First-principles data

At the DFT-PBE level, SnF2 (No. 225) shows a shear modulus (Hill average) of 15.68 GPa, a Young's modulus (Hill average) of 43.87 GPa, an elastic constant C11 of 102.6 GPa, an elastic constant C12 of 57.07 GPa, an elastic constant C44 of 12.16 GPa and a Poisson's ratio (Hill average) of 0.399. Measurements on SnF2 (monoclinic, C2/c) find a shear modulus of 12.06 GPa (single crystal, 293 K, Hill average of single-crystal constants, ultrasonic pulse) and a Poisson's ratio of 0.216 (single crystal, 293 K, Hill average of single-crystal constants, ultrasonic pulse).

At the DFT-PBEsol level, ZnMg3F8 (No. 12) shows a shear modulus (Hill average) of 46.29 GPa and a Young's modulus (Hill average) of 120.8 GPa.

According to MACE-MPA-0 (machine-learned potential), RuIrCu6Al8 (Cmmm) has a shear modulus (Hill average) of 55.68 GPa, a Young's modulus (Hill average) of 148.1 GPa and a Poisson's ratio (Hill average) of 0.330.

At the PET-OMat-S (machine-learned potential) level, GaBAl6P8 (No. 1) shows a shear modulus (Hill average) of 53.13 GPa, a Young's modulus (Hill average) of 132.2 GPa, a highest zone-centre vibration of the computed cell of 592.7 cm⁻¹, an energy of mixing from GaAl3P4 and BAl3P4 in the Cc structure of 4.448 meV/atom, a Poisson's ratio (Hill average) of 0.245 and a Vickers hardness (empirical estimate) of 8.022 GPa.

At the PBE+D3(BJ) level, AsI3 (No. 148) shows a shear modulus (Hill average) of 9.48 GPa, a Young's modulus (Hill average) of 23.33 GPa, an elastic constant C11 of 36.38 GPa, an elastic constant C12 of 8.52 GPa, an elastic constant C13 of 5.84 GPa and an elastic constant C33 of 21.65 GPa.

At the PET-OMAD-S (machine-learned potential) level, ReSb4 (P-1) shows a shear modulus (Hill average) of 36.06 GPa and a Young's modulus (Hill average) of 94.08 GPa.

According to MACE-MPA-0+D3(BJ) (machine-learned potential), Zr3Hf3N6SO2 (No. 8) has a shear modulus (Hill average) of 70.81 GPa, a Young's modulus (Hill average) of 188.8 GPa, a highest zone-centre vibration of the computed cell of 689.7 cm⁻¹, an energy of mixing from HfZrN2O and HfZrN2S in the Cm structure of 42.16 meV/atom, a Poisson's ratio (Hill average) of 0.333 and a longitudinal speed of sound in a polycrystal of 5.811 km/s.

According to SevenNet-l3i5 (machine-learned potential), PtNi3Y4Sb4 (No. 215) has a shear modulus (Hill average) of 34.56 GPa, a Young's modulus (Hill average) of 92.87 GPa, a highest zone-centre vibration of the computed cell of 203.9 cm⁻¹, an energy of mixing from YNiSb and YPtSb in the F-43m structure of -2.399 meV/atom, a Poisson's ratio (Hill average) of 0.344 and a longitudinal speed of sound in a polycrystal of 4.373 km/s.

According to PET-OMat-S (machine-learned potential), FeCrTe2 (No. 156) has a shear modulus (Hill average) of 30.91 GPa, a Young's modulus (Hill average) of 76.99 GPa, an elastic constant C11 of 105.8 GPa, an elastic constant C12 of 41.59 GPa, an elastic constant C13 of 26.15 GPa and an elastic constant C33 of 69.29 GPa.

According to SevenNet-l3i5+D3(BJ) (machine-learned potential), GaIn3Se3S (No. 8) has a shear modulus (Hill average) of 11.88 GPa, a Young's modulus (Hill average) of 31.51 GPa and a Poisson's ratio (Hill average) of 0.326.

At the DFT-PBEsol level, Mg2AsBr (R3m) shows a shear modulus (Hill average) of 9.73 GPa, a Young's modulus (Hill average) of 26.15 GPa, an elastic constant C11 of 60.89 GPa, an elastic constant C12 of 37.23 GPa and an elastic constant C13 of 13.99 GPa.

At the PW91 level, rhombohedral NbLiO3 (No. 161) shows a shear modulus (Hill average) of 41.91 GPa, a Young's modulus (Hill average) of 110.5 GPa, an elastic constant C11 of 178.2 GPa, an elastic constant C12 of 61.04 GPa, an elastic constant C13 of 58.34 GPa and an elastic constant C33 of 205.1 GPa. Experiment gives NbLiO3 (R3c) a shear modulus of 66.2 GPa (trigonal, single crystal, 293 K, Hill average of single-crystal constants, adiabatic, resonance), a Young's modulus of 170 GPa, a C11 of 203 GPa (single crystal), a C12 of 54.72 GPa (single crystal, 299 K), a C13 of 75 GPa (single crystal) and a C33 of 243 GPa (trigonal, single crystal, 298 K, adiabatic).